crystal & system & functional & remark & mean electronic polarisability at zero frequency [Å³] \\
\hline
gaseous GeFBr3 & name: tribromofluorogermane & ωB97M-V without VV10//ωB97X-D3(BJ) & not checked against measurements & 13.9 \\